Calculated properties

1. TiN [Fm-3m, no. 225], ordered substitutional alloy with W occupying 1/8 of the Ti sites, neutral Ti7WN8 cell of symmetry Fm-3m, in tension along [100], other stresses relaxed: r²SCAN lateral strain ε_lat normal to the plane containing the load axis and [010] at 13.6% longitudinal tensile strain -2.0 %, lateral strain ε_lat normal to the plane containing the load axis and [010] at 15% longitudinal tensile strain -2.2 %, lateral strain ε_lat normal to the plane containing the load axis and [010] at 17.5% longitudinal tensile strain -2.5 %
2. AlN [P63mc, no. 186], ordered substitutional alloy with C occupying 1/8 of the N sites, wurtzite structure, neutral Al8N7C supercell, space group Cm, uniaxial tension along [0001], all other stress components relaxed: r²SCAN (remark: the structure may change to another form before the highest stress; the cell distorts with no load, and only one orientation of that was followed) lateral strain ε_lat normal to the plane containing the load axis and [11-20] at 5.9% longitudinal tensile strain -0.8 %, lateral strain ε_lat normal to the plane containing the load axis and [11-20] at 8.4% longitudinal tensile strain -1.0 %, lateral strain ε_lat normal to the plane containing the load axis and [11-20] at 10.9% longitudinal tensile strain -1.3 %, lateral strain ε_lat normal to the plane containing the load axis and [11-20] at 13.4% longitudinal tensile strain -1.4 %, lateral strain ε_lat normal to the plane containing the load axis and [11-20] at 15.9% longitudinal tensile strain -1.4 %
3. BaTiO3 [P4mm, no. 99], tetragonal perovskite, uniaxial tension along [111], other stresses relaxed: r²SCAN (remark: in r2SCAN the structure is unstable, or nearly so, even before it's strained; the structure may change to another form before the highest stress) lateral strain in the [1-10] direction at 15% elongation 5.3 %, lateral strain in the [1-10] direction at 17.5% elongation 6.3 %
4. ZrC [Fm-3m], in tension along [111], other stresses relaxed: r²SCAN (remark: past the first instability in r2SCAN) lateral strain in the [1-10] direction at 17.5% elongation -2.4 %, lateral strain in the [1-10] direction at 20% elongation -2.7 %, lateral strain in the [1-10] direction at 22.5% elongation -2.9 %, lateral strain in the [1-10] direction at 25% elongation -3.2 %, lateral strain in the [1-10] direction at 27.5% elongation -3.5 %, lateral strain in the [1-10] direction at 30% elongation -3.7 %